DFT results

Task: estimate the r2SCAN meta-GGA result for PbSiAs2 (P3m1) (remark: doubtful: it includes the strain energy of another functional's geometry).
Answer: formation enthalpy 0.2 eV atom⁻¹

Q: What does rev-vdW-DF2 give for Mo6GaAs (Pm-3) (on the lattice of Mo6GaSb)?
A: The density of states within about 0.2 eV of the Fermi energy is 0.514 states/eV per atom.

Q: What does DFT (PBEsol) give for FeRu (P4/mmm, tetragonal) (-1% uniaxial strain parallel to [100]) (remark: doubtful)?
A: The average volume per atom is 12 A^3/atom.

Task: estimate the DFT (PBE) result for HgCdC2O6 (R-3, rhombohedral) (biaxially strained by +3% in the (0001) plane).
Answer: a-axis lattice constant 5.219 Å, unit-cell parameter c 16.15 Å, density ρ 5.662 g/cc, mean nearest-neighbour (NN) spacing 1.523 Å, minimum first-shell distance around Hg 2.454 Å and maximum distance from Hg to its first-shell neighbors 2.454 Å

Task: estimate the HSE06@PBE result for a 2D sheet of MoS2 (-2.4% equibiaxial in-plane strain).
Answer: E_vac − E_VBM 6.0 eV

Task: estimate the PBE0@PBE result for Bi2TaNbO8 (Pm, monoclinic) (+3% uniaxial strain parallel to [100]).
Answer: calculated band gap Eg 4.2 eV

Task: estimate the HSE06@PBE result for a 2D sheet of CdZnCl4 (+2.4% equibiaxial in-plane strain).
Answer: calculated lowest direct band-gap energy E_dir 5.195 eV

Task: estimate the DFT (PBEsol) result for α′-Ag3In (Pm-3m, cubic).
Answer: ν (Hill average) 0.380, polycrystalline longitudinal elastic wave velocity vl 3.686 km s⁻¹, transverse sound velocity vt of the polycrystalline aggregate 1.620 km s⁻¹ and Debye characteristic temperature from elastic data 208.8 K

Task: estimate the DFT (PBE) result for BaSrF4 (P4/mmm, tetragonal) (remark: doubtful).
Answer: hole effective mass mh* harmonically averaged over directions 3.188 m₀

Task: estimate the DFT (PBE) result for MgCdS2 (R-3m) (at 12 GPa).
Answer: lowest optical-branch frequency at the BZ center (negative for an imaginary mode) 145.0 cm⁻¹

Q: What does DFT (PBE) give for CsSnBr3 (Pm-3m, cubic) (at the lattice parameters of CsSnI3)?
A: The calculated band gap Eg is 1.2 eV.

Task: estimate the DFT (PBEsol) result for PtCu2Al3 (Fmm2, orthorhombic) (at 1.5 GPa).
Answer: density of states within about 0.2 eV of the Fermi energy 0.353 states/eV per atom

Task: estimate the GFN1-xTB (tight binding) result for Ti7C2N5 (C2/m) (C2/m order with 43% unlike pairs).
Answer: average volume per atom 9 A^3/atom

Task: estimate the HSE06@PBE result for Ba2LaSbO6 (Fm-3m, cubic).
Answer: calculated band gap Eg 5.9 eV

Q: What does DFT (PBEsol) give for Cd2HgS2Se (P3m1, trigonal) (biaxially strained by +1.6% in the (0001) plane) (remark: doubtful: the gap is so narrow that the bands may be crossed or inverted)?
A: The calculated band gap Eg is 0.1 eV.

Q: What does PET-OMat-S (machine-learned potential) give for M-type LuTaO4?
A: The lowest optical-branch frequency at the BZ center (negative for an imaginary mode) is 99.65 cm⁻¹.